Computed values

At the HSE06 level, a vacant O site near the interface of SiO<sub>2</sub> on the (001) surface of Si<sub>0.75</sub>Ge<sub>0.25</sub> strained to Si (site in the amorphous SiO<sub>2</sub> film, 5.6 Å off interface 1, CN = 2 (Si)) (remark: one site in one model; shallow levels aren't counted) shows a lowest-energy charge state over the entire Si<sub>0.75</sub>Ge<sub>0.25</sub> bandgap of 0.00 e.
According to TASK, a near-interface germanium interstitial in HfO<sub>2</sub>/SiO<sub>2</sub>/strained Si<sub>0.75</sub>Ge<sub>0.25</sub>(001) (lattice-matched in plane to Si) (2.3 Å into the amorphous SiO2 from interface 4, the lower (001) face of Si0.75Ge0.25 against SiO2, bonded to 3 O at charge +2, bonded to 1 H + 1 O + 1 Si at charge 0) (remark: one site in one model; shallow levels aren't counted; the defect moves or rebonds away from this site) has a lowest-energy charge state over the entire Si<sub>0.75</sub>Ge<sub>0.25</sub> bandgap of 0.00 e.